First-principles data

At the r²SCAN level, MgCr$_2$SnSe$_6$ (space group R3, rhombohedral) shows a shear modulus of 37.9 GPa, a Young's modulus of 96.6 GPa, a Poisson ratio of 0.28, a density of 5.40 g/cm³, a hydrostatic bulk modulus of 71.5 GPa and a universal anisotropy index of 0.13.

According to r2SCAN+rVV10, BaIrSb$_2$ (space group Cmcm, orthorhombic) has a shear modulus of 35.1 GPa, a Young's modulus of 91.1 GPa, a Poisson ratio of 0.30, a density of 8.80 g/cm³, a hydrostatic bulk modulus of 74.1 GPa and a universal anisotropy index of 0.09.

According to r2SCAN+U, Co$_2$(SeO$_3$)F$_2$ (space group Pnma, orthorhombic) has a shear modulus of 42.5 GPa, a Young's modulus of 109 GPa, a Poisson ratio of 0.28, a density of 4.82 g/cm³, a hydrostatic bulk modulus of 80.1 GPa and a universal anisotropy index of 0.25.

At the r2SCAN+rVV10 level, La$_3$MgAlTe$_7$ (space group P6$_3$, hexagonal) shows a shear modulus of 18.5 GPa, a Young's modulus of 48.2 GPa, a Poisson ratio of 0.30, a density of 5.91 g/cm³, a hydrostatic bulk modulus of 39.7 GPa and a universal anisotropy index of 1.4.